Task: estimate the DFT (r2SCAN) result for ZrIn3 (Pm-3m, cubic).
Answer: R(450 nm) 53 %, R(550 nm) 59 %, R(633 nm) 54 % and R(650 nm) 53 %

Q: What does DFT (r2SCAN) give for La2MgRh4Bi3 (P-4m2, tetragonal)?
A: The imaginary part of the interband dielectric function at 0.5 eV is 60, the imaginary part of the interband dielectric function at 0.75 eV is 37, the imaginary part of the interband dielectric function at 1 eV is 32, the imaginary part of the interband dielectric function at 1.25 eV is 20, the imaginary part of the interband dielectric function at 1.5 eV is 14 and the imaginary part of the interband dielectric function at 2 eV is 18.

Q: What does DFT (r2SCAN) give for NpCu2Ge2 (I4/mmm, tetragonal)?
A: The plasma frequency is 3.78 eV, the rms band velocity at the Fermi level is 6.00 ×10⁵ m/s, the λ × ρ_0 is 21.5 ×10⁻¹⁶ Ω m², the minimum plasma frequency is 3.45 eV, the plasma frequency along the direction where it is highest is 3.93 eV and the ρλ product along the best axis is 20.9 ×10⁻¹⁶ Ω m².

Q: What does r2SCAN+rVV10 give for Be2I3Cl (Cm, monoclinic)?
A: The energy separation between the two highest valence bands is 0.20 eV.